Relaxed structures from a DFT study of C on O's site next to Zr on Hf's site in HfO2 (Pca21); on the O site with 4 Hf at a mean 2.18 Å

They can include metastable forms, forms that only their symmetry keeps from distorting, and reference structures, such as a clean host or a free molecule. Many lattices were held, and may come from another functional. Learned potentials proposed many of the starting structures, and made any amorphous part.

A supercell with the defect (1 C, 47 Hf, 95 O and 1 Zr atoms, charge +1, net moment 1 μB), relaxed in HSE06:
144
Lattice="-5.2461 -10.0602 5.0588 -5.2461 5.0301 -10.1176 5.2461 -5.0301 -10.1176" pbc="T T T"
Hf -0.274 -1.269 -17.671
O -1.404 -4.84 -16.445
O -1.42 0.17 -16.426
O -0.728 -2.178 -15.888
Hf -2.454 -6.182 -15.179
Hf 0.175 -3.873 -15.172
Hf -2.485 -1.17 -15.153
O -3.859 -5.238 -13.912
O -1.222 -4.828 -13.917
O -3.852 -0.185 -13.906
O -1.218 0.195 -13.926
O -1.912 -7.16 -13.364
O -4.547 -2.87 -13.358
O 0.692 -2.862 -13.374
O -1.934 -2.162 -13.357
O -4.515 -7.944 -13.289
Hf -0.192 -1.176 -12.666
Hf -2.724 -8.814 -12.618
Hf -5.431 -6.197 -12.627
Hf -0.161 -6.183 -12.643
Hf -2.806 -3.861 -12.64
Hf 2.431 -3.833 -12.65
Hf -2.79 1.163 -12.637
O -4.01 -10.251 -11.624
O -1.381 -9.868 -11.391
O -4.031 -5.232 -11.381
O 1.191 -5.203 -11.374
O -1.411 -4.838 -11.386
O 3.756 -4.835 -11.363
O -4.027 -0.223 -11.385
O -1.385 0.171 -11.391
O -0.713 -7.201 -10.851
O -3.294 -7.914 -10.836
O -5.97 -7.212 -10.837
O -3.32 -2.873 -10.828
O 1.916 -2.839 -10.841
O -5.959 -2.181 -10.834
O -0.703 -2.167 -10.843
O -3.262 2.063 -10.782
Hf -2.439 -11.248 -10.154
Hf -5.075 -8.91 -10.176
Hf 0.181 -8.872 -10.125
Hf -2.436 -6.19 -10.113
Hf 2.761 -6.207 -10.107
Hf -5.069 -3.853 -10.111
Hf 0.174 -3.837 -10.106
Hf -2.442 -1.177 -10.115
Hf -5.058 1.15 -10.112
O -3.86 -10.261 -8.956
O -1.238 -9.851 -8.888
O -3.823 -5.212 -8.862
O -6.445 -4.851 -8.871
O -1.211 -4.837 -8.856
O -6.458 0.167 -8.852
O -1.207 0.186 -8.85
O 1.398 -5.214 -8.841
O 3.992 -4.895 -8.805
O -3.838 -0.203 -8.846
O -4.525 -7.893 -8.378
O -1.924 -12.218 -8.349
O 0.69 -7.893 -8.308
O -7.151 -7.196 -8.268
O -1.916 -7.182 -8.301
O 3.284 -7.24 -8.308
O -4.536 -2.867 -8.3
O 0.722 -2.844 -8.291
O -7.167 -2.182 -8.286
O -1.902 -2.167 -8.299
O -4.541 2.166 -8.301
Hf -0.185 -11.185 -7.638
Hf -2.803 -8.877 -7.635
Hf 2.426 -8.915 -7.576
Hf -5.367 -6.193 -7.64
Hf -0.172 -6.197 -7.574
Hf -2.782 -3.854 -7.579
Hf 2.435 -3.854 -7.568
Hf -5.415 -1.185 -7.577
Hf -0.178 -1.169 -7.553
Hf -2.797 1.155 -7.582
Hf -8.042 -3.817 -7.483
O -4.013 -10.261 -6.367
O -1.405 -9.813 -6.357
O 1.207 -10.243 -6.335
O -3.996 -5.231 -6.334
O 1.214 -5.208 -6.312
O -6.568 -4.851 -6.339
O -1.396 -4.831 -6.321
O -4.03 -0.197 -6.318
O -1.412 0.192 -6.31
O -0.756 -12.121 -5.867
C -9.275 -5.303 -5.871
O -3.296 -7.919 -5.788
O 1.911 -7.896 -5.771
O -5.833 -7.266 -5.846
O -0.69 -7.177 -5.757
O -3.328 -2.856 -5.769
O 1.921 -2.848 -5.763
O -5.973 -2.183 -5.775
O -0.712 -2.168 -5.76
O -3.342 2.169 -5.787
O -8.624 -2.829 -5.745
Hf -2.467 -11.181 -5.089
Hf -5.031 -8.94 -5.055
Hf 0.159 -8.883 -5.057
Hf -7.472 -6.349 -5.107
Hf -2.447 -6.215 -5.064
Hf -5.053 -3.858 -5.062
Zr -0.058 -13.742 -4.983
Hf 0.171 -3.849 -5.033
Hf -2.44 -1.17 -5.037
O -9.192 -5.293 -4.439
O -3.831 -10.262 -3.773
O -1.229 -9.884 -3.8
O -3.847 -5.224 -3.799
O -6.483 -4.852 -3.796
O -1.225 -4.841 -3.792
O -3.844 -0.185 -3.792
O -1.217 0.193 -3.77
O -1.835 -12.314 -3.365
O -4.535 -7.896 -3.253
O -7.153 -7.2 -3.212
O -1.923 -7.206 -3.241
O -4.543 -2.858 -3.246
O 0.709 -2.852 -3.211
O -1.909 -2.161 -3.222
Hf -2.8 -8.876 -2.501
Hf -5.394 -6.206 -2.512
Hf -0.181 -6.208 -2.524
Hf -2.796 -3.865 -2.528
Hf -0.201 -1.176 -2.462
O -1.414 -9.899 -1.273
O -4.014 -5.22 -1.266
O -1.402 -4.846 -1.265
O -4.035 -10.251 -1.196
O -3.327 -7.892 -0.705
O -5.933 -7.203 -0.708
O -3.338 -2.857 -0.732
O -0.714 -2.184 -0.687
Hf -2.44 -6.206 0.008
Hf -2.458 -11.223 0.062
Hf -5.069 -8.874 0.059
O -3.846 -5.215 1.249
O -3.835 -10.242 1.42
O -4.536 -7.864 1.829
